First-principles data

## Nb4N3 (I4/mmm), Ge dissolved, rich limits set by the pure elements or spontaneous vacancies, ignoring other compounds
optB86b-vdW on r2SCAN geometries results
remark: the same calculation in r2SCAN missed its lab check
equilibrium activation energy of diffusion by Nb vacancies, from its most stable site (Nb-rich): 5.12 eV
equilibrium activation energy of diffusion by Nb vacancies, from its most stable site (N-rich): 3.11 eV

## NbSi2 (P6222), Ta dissolved, rich limits set by the pure elements or spontaneous vacancies, ignoring other compounds
optB86b-vdW on r2SCAN geometries results
remark: the same calculation in r2SCAN missed its lab check; this route is in doubt
equilibrium activation energy of diffusion by Nb vacancies, from its most stable site (Nb-rich): 8.49 eV
equilibrium activation energy of diffusion by Nb vacancies, from its most stable site (Si-rich): 6.89 eV